First-principles data

formula & system & theory & remark & result \\
\hline
H-transfer step from adsorbed CH3N(CH2)CHCH(O)N(CH3)CH3 to the Co(0001) surface, CH3N(CH2)CHCH(O)N(CH3)CH3* → CH3N(CH)CHCH(O)N(CH3)CH3* + H* & - & harmonic transition-state theory on optB88-vdW//rev-vdW-DF2 & the same calculation in rev-vdW-DF2 missed its lab check on barriers & log10 of the forward rate constant in s⁻¹ (200 °C) 9.4; log10 of the forward rate constant in s⁻¹ (300 °C) 10.1; log10 of the forward rate constant in s⁻¹ (400 °C) 10.5; log10 of the backward rate constant in s⁻¹ (300 °C, per site at unit coverages) 7.5 \\
reaction Ta((CH3)3CN)(HN(CH3)2)(NH2)* → Ta((CH3)3CN)(NH2)* + HN(CH3)2* on N-terminated ε-TaN(10-11) & - & harmonic transition-state theory on RPBE//rev-vdW-DF2 & the saddle is mainly another motion than the bond's breaking & log10 of the forward rate constant in s⁻¹ (200 °C) 1.8; log10 of the forward rate constant in s⁻¹ (300 °C) 4.0; log10 of the forward rate constant in s⁻¹ (400 °C) 5.5; log10 of the backward rate constant in s⁻¹ (300 °C, per site at unit coverages) -2.2 \\
CCH2CHCCCHCHC* → CH2CHCCCHCHC* + C* on Ir(100) & - & harmonic transition-state theory on optB88-vdW//rev-vdW-DF2 & the same calculation in rev-vdW-DF2 missed its lab check on barriers & log10 of the forward rate constant in s⁻¹ (200 °C) -4.3; log10 of the forward rate constant in s⁻¹ (300 °C) -1.2; log10 of the forward rate constant in s⁻¹ (400 °C) 0.9; log10 of the backward rate constant in s⁻¹ (300 °C, per site at unit coverages) -4.5 \\
splitting of adsorbed SiCl4 into adsorbed SiCl3 and one Cl adatom on the Si-terminated (112) face of tetragonal WSi2 precovered with chlorine at an areal density of 4.8 atoms/nm² & supercell area of 1.24 nm² & harmonic transition-state theory on r2SCAN+rVV10//rev-vdW-DF2 & the same calculation in rev-vdW-DF2 missed its lab check on clean surfaces' barriers; the barrier may be too high, as the path starts above the reactants' lowest state; the surface itself rearranges; the layer rearranges into a higher form than its reference, and a lower one may exist & log10 of the forward rate constant in s⁻¹ (200 °C) -7.6; log10 of the forward rate constant in s⁻¹ (300 °C) -4.2; log10 of the forward rate constant in s⁻¹ (400 °C) -1.7; log10 of the reaction probability per collision from the gas (300 °C, if the layer doesn't block it) -17.8 \\
reaction cyclo[CH(SiI3)CHCHCHCH]* → cyclo[CH(SiI2)CHCHCHCH]* + I* on Si/Ti-terminated C54-TiSi2(131) (axes a < b < c) & - & harmonic transition-state theory on RPBE//rev-vdW-DF2 & close to its periodic image, so may depend on the cell's size; it probably has a faster way to split & log10 of the forward rate constant in s⁻¹ (200 °C) 10.3; log10 of the forward rate constant in s⁻¹ (300 °C) 10.6; log10 of the forward rate constant in s⁻¹ (400 °C) 10.8; log10 of the backward rate constant in s⁻¹ (300 °C, per site at unit coverages) -4.8; log10 of the reaction probability per collision from the gas (300 °C) -4.6 \\
reaction Ru(PhEt)(chd)* → Ru(cyclo[CH2CHCHCHCHCH])(PhEt)* + H* on Ru(10-15) precovered with 5.9 NH per nm² & 1.69 nm² cell, PhEt: ethylbenzene, chd: 1,3-cyclohexadiene & harmonic transition-state theory on RPBE//rev-vdW-DF2 & a bond is so stretched that an adsorbate may be little more than its pieces; the layer rearranges into a higher form than its reference, and a lower one may exist; an adsorbate's ring lies on the surface, and has nearly left its metal; it may split as it lands; the barrier may be far too high, as the path may not begin at the reactant's lowest pose; the search may have missed a lower arrangement of the layer; the barrier may be too low, as DFT didn't follow the whole path; may be too fast, as any rise to the separated fragments isn't counted; the reactant is unbound in this method, so this means little & log10 of the forward rate constant in s⁻¹ (200 °C) 4.8; log10 of the forward rate constant in s⁻¹ (300 °C) 6.2; log10 of the forward rate constant in s⁻¹ (400 °C) 7.2 \\
reaction CuCl* + Si(CH3)3* → Cu* + SiCl(CH3)3* on Cu(111) & - & harmonic transition-state theory on rev-vdW-DF2 & this method missed its lab check on barriers; the path's real top is probably higher; only an estimate, as no saddle converged & log10 of the forward rate constant in s⁻¹ (200 °C, per site at unit coverages) -5.1; log10 of the forward rate constant in s⁻¹ (300 °C, per site at unit coverages) -2.1; log10 of the forward rate constant in s⁻¹ (400 °C, per site at unit coverages) 0.0; log10 of the backward rate constant in s⁻¹ (300 °C, per site at unit coverages) -0.8 \\
surface reaction NH2(ads) + O(ads) → NH(ads) + OH(ads) on Si/Ti-terminated Ti5Si3(0001) & - & harmonic transition-state theory on r2SCAN+rVV10//rev-vdW-DF2 & the same calculation in rev-vdW-DF2 missed its lab check on barriers; run without spin, with rev-vdW-DF2's change with spin added; the program warned about an electronic state; an adsorbed atom has sunk below the surface; a much lower path may exist & log10 of the forward rate constant in s⁻¹ (200 °C, per site at unit coverages) -15.5; log10 of the forward rate constant in s⁻¹ (300 °C, per site at unit coverages) -10.6; log10 of the forward rate constant in s⁻¹ (400 °C, per site at unit coverages) -7.2 \\
CF2CCHCCF* → CCCHCCF2* + F* step on the (101) face of Al/Cu-terminated θ-CuAl2 & - & harmonic transition-state theory on RPBE//rev-vdW-DF2 & the surface itself rearranges & log10 of the forward rate constant in s⁻¹ (200 °C) 5.3; log10 of the forward rate constant in s⁻¹ (300 °C) 6.7; log10 of the forward rate constant in s⁻¹ (400 °C) 7.7; log10 of the backward rate constant in s⁻¹ (300 °C, per site at unit coverages) -10.2; log10 of the reaction probability per collision from the gas (300 °C) 0.0 \\
the reaction AlH(N(CH3)2)* → AlH* + N(CH3)2* on Al-terminated NiAl(100) & - & harmonic transition-state theory on r2SCAN+rVV10//rev-vdW-DF2 & the same calculation in rev-vdW-DF2 missed its lab check on barriers & log10 of the forward rate constant in s⁻¹ (200 °C) 4.8; log10 of the forward rate constant in s⁻¹ (300 °C) 6.3; log10 of the forward rate constant in s⁻¹ (400 °C) 7.4; log10 of the backward rate constant in s⁻¹ (300 °C, per site at unit coverages) 3.6 \\
H-transfer step from adsorbed SiH2CH3 to the Pt(111) surface, SiH2CH3* → SiHCH3* + H* & - & harmonic transition-state theory on optB88-vdW//rev-vdW-DF2 & the same calculation in rev-vdW-DF2 missed its lab check on barriers; no saddle was found on the path; a reactant or product has no intact minimum; further bonds break past the saddle & log10 of the forward rate constant in s⁻¹ (200 °C) 13.0; log10 of the forward rate constant in s⁻¹ (300 °C) 13.1; log10 of the forward rate constant in s⁻¹ (400 °C) 13.1 \\
dissociation of adsorbed Co(CH2CHCH2)(CO)3 into adsorbed Co(CH2CHCH)(CO)3 and H on Co/Si-terminated CoSi(100) with 6.4 preadsorbed Cl atoms per nm² & supercell area of 1.56 nm² & harmonic transition-state theory on optB88-vdW//rev-vdW-DF2 & the same calculation in rev-vdW-DF2 missed its lab check on clean surfaces' barriers; the surface itself rearranges; the layer rearranges into a higher form than its reference, and a lower one may exist; the barrier may be too high, as the path starts above the reactants' lowest state; may be too fast, as any rise to the separated fragments isn't counted & log10 of the forward rate constant in s⁻¹ (200 °C) 7.8; log10 of the forward rate constant in s⁻¹ (300 °C) 9.1; log10 of the forward rate constant in s⁻¹ (400 °C) 9.9 \\
reaction AlH(acac)* → AlH* + acac* on Al/Cu-terminated η2-CuAl(001) (axes b < c < a) & acac: acetylacetonate & harmonic transition-state theory on optB88-vdW//rev-vdW-DF2 & the same calculation in rev-vdW-DF2 missed its lab check on barriers; a much lower path may exist; DFT didn't follow the whole path & log10 of the forward rate constant in s⁻¹ (200 °C) -2.3; log10 of the forward rate constant in s⁻¹ (300 °C) 0.7; log10 of the forward rate constant in s⁻¹ (400 °C) 2.9; log10 of the backward rate constant in s⁻¹ (300 °C, per site at unit coverages) 6.7 \\
splitting of adsorbed N(CH3)2 into adsorbed CH3NCH2 and one hydrogen adatom on Si-terminated Mo3Si(110) with silicon predeposited at an areal density of 11.8 atoms/nm² & supercell area of 1.35 nm² & harmonic transition-state theory on RPBE//rev-vdW-DF2 & the surface itself rearranges; the barrier may be too low, as DFT didn't follow the whole path & log10 of the forward rate constant in s⁻¹ (200 °C) -3.7; log10 of the forward rate constant in s⁻¹ (300 °C) -0.9; log10 of the forward rate constant in s⁻¹ (400 °C) 1.1; log10 of the backward rate constant in s⁻¹ (300 °C, per site at unit coverages) 2.6 \\
reaction CoCl2* → CoCl* + Cl* on Al/Co-terminated CoAl(110) precovered with 6.6 Cl per nm² & supercell area of 0.91 nm² & harmonic transition-state theory on RPBE//rev-vdW-DF2 & the saddle has no imaginary mode on a rigid slab & log10 of the forward rate constant in s⁻¹ (200 °C) 7.2; log10 of the forward rate constant in s⁻¹ (300 °C) 8.1; log10 of the forward rate constant in s⁻¹ (400 °C) 8.8; log10 of the backward rate constant in s⁻¹ (300 °C, per site at unit coverages) 9.1; log10 of the reaction probability per collision from the gas (300 °C, if the layer doesn't block it) -3.9 \\
the reaction Ni(acac)2* → Ni(acac)* + acac* on Al-terminated Ni2Al3(10-11) & acac: acetylacetonate & harmonic transition-state theory on optB88-vdW//rev-vdW-DF2 & the same calculation in rev-vdW-DF2 missed its lab check on barriers & log10 of the forward rate constant in s⁻¹ (200 °C) 10.8; log10 of the forward rate constant in s⁻¹ (300 °C) 11.0; log10 of the forward rate constant in s⁻¹ (400 °C) 11.2; log10 of the backward rate constant in s⁻¹ (300 °C, per site at unit coverages) -0.3; log10 of the reaction probability per collision from the gas (300 °C) 0.0 \\
reaction Si3H8* → SiH3SiH2* + SiH3* on Si-terminated CoSi2(111) precovered with 0.7 iPr-dad per nm² & 1.49 nm² cell, iPr-dad: 1,4-diisopropyl-1,4-diazabutadiene & harmonic transition-state theory on rev-vdW-DF2 & this method missed its lab check on clean surfaces' barriers & log10 of the forward rate constant in s⁻¹ (200 °C) 3.4; log10 of the forward rate constant in s⁻¹ (300 °C) 4.8; log10 of the forward rate constant in s⁻¹ (400 °C) 5.9; log10 of the backward rate constant in s⁻¹ (300 °C, per site at unit coverages) -7.7; log10 of the reaction probability per collision from the gas (300 °C, if the layer doesn't block it) -6.1 \\
the reaction CH3CH2OH* + I* → CH3CH2O* + HI* on Mo(110) precovered with 5.3 I per nm² & 1.12 nm² cell & harmonic transition-state theory on rev-vdW-DF2 & this method missed its lab check on clean surfaces' barriers; the layer rearranges into a higher form than its reference, and a lower one may exist & log10 of the forward rate constant in s⁻¹ (200 °C, per site at unit coverages) -2.2; log10 of the forward rate constant in s⁻¹ (300 °C, per site at unit coverages) 0.3; log10 of the forward rate constant in s⁻¹ (400 °C, per site at unit coverages) 2.2; log10 of the backward rate constant in s⁻¹ (300 °C, per site at unit coverages) 7.0 \\
dissociation of SiBr3CH3* into SiBr2CH3* and Br* on Si-terminated hexagonal MoSi2(10-11) & - & harmonic transition-state theory on optB88-vdW//rev-vdW-DF2 & the same calculation in rev-vdW-DF2 missed its lab check on barriers; the surface itself rearranges & log10 of the forward rate constant in s⁻¹ (200 °C) 4.5; log10 of the forward rate constant in s⁻¹ (300 °C) 5.9; log10 of the forward rate constant in s⁻¹ (400 °C) 6.9; log10 of the backward rate constant in s⁻¹ (300 °C, per site at unit coverages) -1.1; log10 of the reaction probability per collision from the gas (300 °C) -5.5 \\
reaction Al(MeCp)I2* → Al(MeCp)I* + I* on Al-terminated D023-ZrAl3(110) & - & harmonic transition-state theory on RPBE//rev-vdW-DF2 & - & log10 of the forward rate constant in s⁻¹ (200 °C) 11.9; log10 of the forward rate constant in s⁻¹ (300 °C) 12.1; log10 of the forward rate constant in s⁻¹ (400 °C) 12.2; log10 of the backward rate constant in s⁻¹ (300 °C, per site at unit coverages) 7.5; log10 of the reaction probability per collision from the gas (300 °C) 0.0 \\
Mo(NH3)P(PF3)3* → Mo(NH3)P(PF3)2* + PF3* on the Mo/N-terminated β-Mo2N(001) surface & - & harmonic transition-state theory on r2SCAN+rVV10//rev-vdW-DF2 & the same calculation in rev-vdW-DF2 missed its lab check on barriers & log10 of the forward rate constant in s⁻¹ (200 °C) 2.5; log10 of the forward rate constant in s⁻¹ (300 °C) 4.5; log10 of the forward rate constant in s⁻¹ (400 °C) 6.0; log10 of the backward rate constant in s⁻¹ (300 °C, per site at unit coverages) -5.8 \\
the reaction TiCpCl3* + H* → TiCpCl2* + HCl* on N/Ti-terminated TiN(100) & - & harmonic transition-state theory on optB88-vdW//rev-vdW-DF2 & the same calculation in rev-vdW-DF2 missed its lab check on barriers; an adsorbed state has a lower form, perhaps behind a barrier; only an estimate, as no saddle converged; a reactant or product has no intact minimum & log10 of the forward rate constant in s⁻¹ (200 °C, per site at unit coverages) 3.1; log10 of the forward rate constant in s⁻¹ (300 °C, per site at unit coverages) 4.7; log10 of the forward rate constant in s⁻¹ (400 °C, per site at unit coverages) 5.8 \\
elementary step SiH2Cl2* → SiHCl2* + H* on the Si termination of TaSi2(10-12) at 15.7 nm⁻² F precoverage & supercell area of 1.53 nm² & harmonic transition-state theory on r2SCAN+rVV10//rev-vdW-DF2 & the same calculation in rev-vdW-DF2 missed its lab check on clean surfaces' barriers; the surface itself rearranges; the layer rearranges into a lower form than its reference; it may split as it lands; the layer has a lower arrangement that the search missed; counts from the reactant's rearranged layer; the search may have missed a lower arrangement of the layer; may include a further rebuilding of the surface & log10 of the forward rate constant in s⁻¹ (200 °C) -6.9; log10 of the forward rate constant in s⁻¹ (300 °C) -3.6; log10 of the forward rate constant in s⁻¹ (400 °C) -1.3 \\
reaction SiH4* + F* → SiH3* + HF* on Ru/Si-terminated CsCl-type RuSi(110) precovered with 12.3 F per nm² & supercell area of 0.97 nm² & harmonic transition-state theory on RPBE//rev-vdW-DF2 & the surface itself rearranges; the layer rearranges into a lower form than its reference; an adsorbed state may be short-lived; only a state on top of the layer, and a chemisorbed one may have been missed; it may split as it lands; the layer has a lower arrangement that the search missed; may include a further rebuilding of the surface & log10 of the forward rate constant in s⁻¹ (200 °C, per site at unit coverages) -12.8; log10 of the forward rate constant in s⁻¹ (300 °C, per site at unit coverages) -8.7; log10 of the forward rate constant in s⁻¹ (400 °C, per site at unit coverages) -5.8 \\
the reaction RuF5* → RuF4* + F* on Al-terminated RuAl(100) precovered with 22.3 Ru per nm² & 1.07 nm² cell & harmonic transition-state theory on r2SCAN+rVV10//rev-vdW-DF2 & the same calculation in rev-vdW-DF2 missed its lab check on clean surfaces' barriers; the layer rearranges into a lower form than its reference; an adsorbed state may be short-lived; it may split as it lands; the layer has a lower arrangement that the search missed; may include the slab's own magnetism; counts from the reactant's rearranged layer; the layer is metastable; may be too fast, as any rise to the separated fragments isn't counted; further bonds break past the saddle & log10 of the forward rate constant in s⁻¹ (200 °C) 3.7; log10 of the forward rate constant in s⁻¹ (300 °C) 5.4; log10 of the forward rate constant in s⁻¹ (400 °C) 6.5 \\
the reaction CF* → C* + F* on Rh(100) & - & harmonic transition-state theory on optB88-vdW//rev-vdW-DF2 & the same calculation in rev-vdW-DF2 missed its lab check on barriers & log10 of the forward rate constant in s⁻¹ (200 °C) 3.4; log10 of the forward rate constant in s⁻¹ (300 °C) 5.2; log10 of the forward rate constant in s⁻¹ (400 °C) 6.4; log10 of the backward rate constant in s⁻¹ (300 °C, per site at unit coverages) 1.0 \\
reaction Ni(CH2CHCH2)* → Ni* + CH2CHCH2* on Si-terminated NiSi2(111) precovered with 15.6 Ni per nm² & supercell area of 1.15 nm² & harmonic transition-state theory on optB88-vdW//rev-vdW-DF2 & the same calculation in rev-vdW-DF2 missed its lab check on clean surfaces' barriers; the saddle has no imaginary mode on a rigid slab; DFT didn't follow the whole path & log10 of the forward rate constant in s⁻¹ (200 °C) -0.6; log10 of the forward rate constant in s⁻¹ (300 °C) 1.6; log10 of the forward rate constant in s⁻¹ (400 °C) 3.1; log10 of the backward rate constant in s⁻¹ (300 °C, per site at unit coverages) 7.2 \\
reaction Ni(iPr-dad)2* + O* → Ni(CH3CH(CH3)NCHCHNC(CH3)CH3)(iPr-dad)* + OH* on Ni(111) & iPr-dad: 1,4-diisopropyl-1,4-diazabutadiene & harmonic transition-state theory on r2SCAN+rVV10//rev-vdW-DF2 & the same calculation in rev-vdW-DF2 missed its lab check on barriers; its magnetic state may differ from rev-vdW-DF2's & log10 of the forward rate constant in s⁻¹ (200 °C, per site at unit coverages) 4.2; log10 of the forward rate constant in s⁻¹ (300 °C, per site at unit coverages) 5.7; log10 of the forward rate constant in s⁻¹ (400 °C, per site at unit coverages) 6.7 \\
loss of one Br atom from adsorbed Hf(NH2)Br2 to the Hf/N-terminated HfN(100) surface, leaving Hf(NH2)Br* and Br* & - & harmonic transition-state theory on optB88-vdW//rev-vdW-DF2 & the same calculation in rev-vdW-DF2 missed its lab check on barriers & log10 of the forward rate constant in s⁻¹ (200 °C) 10.7; log10 of the forward rate constant in s⁻¹ (300 °C) 11.0; log10 of the forward rate constant in s⁻¹ (400 °C) 11.2; log10 of the backward rate constant in s⁻¹ (300 °C, per site at unit coverages) 9.6 \\
dissociation of adsorbed TaI5 into adsorbed TaI4 and adsorbed I on the Al-terminated (110) surface of Al3Ta precovered with 5.7 I per nm² & supercell area of 1.4 nm² & harmonic transition-state theory on r2SCAN+rVV10//rev-vdW-DF2 & the same calculation in rev-vdW-DF2 missed its lab check on clean surfaces' barriers; the layer rearranges into a higher form than its reference, and a lower one may exist; no saddle was found on the path; may be too fast, as any rise to the separated fragments isn't counted & log10 of the forward rate constant in s⁻¹ (200 °C) 7.1; log10 of the forward rate constant in s⁻¹ (300 °C) 8.4; log10 of the forward rate constant in s⁻¹ (400 °C) 9.2 \\
the reaction CH2C(CH2)N* → CH2CN* + CH2* on Ni/Si-terminated NiSi(111) precovered with 2.6 Ni per nm² & 1.16 nm² cell & harmonic transition-state theory on r2SCAN+rVV10//rev-vdW-DF2 & the same calculation in rev-vdW-DF2 missed its lab check on clean surfaces' barriers; the barrier may be too low, as DFT didn't follow the whole path & log10 of the forward rate constant in s⁻¹ (200 °C) -3.3; log10 of the forward rate constant in s⁻¹ (300 °C) -0.3; log10 of the forward rate constant in s⁻¹ (400 °C) 1.8; log10 of the backward rate constant in s⁻¹ (300 °C, per site at unit coverages) 0.6 \\
the reaction SiH2I2* → SiHI2* + H* on Si-terminated NbSi2(10-12) precovered with 7.8 CH3 per nm² & 1.53 nm² cell & harmonic transition-state theory on optB88-vdW//rev-vdW-DF2 & the same calculation in rev-vdW-DF2 missed its lab check on clean surfaces' barriers; the surface itself rearranges; an adsorbed state may be short-lived; it may split as it lands; the layer rearranges into a higher form than its reference, and a lower one may exist; may include a further rebuilding of the surface & log10 of the forward rate constant in s⁻¹ (200 °C) -0.8; log10 of the forward rate constant in s⁻¹ (300 °C) 1.5; log10 of the forward rate constant in s⁻¹ (400 °C) 3.1 \\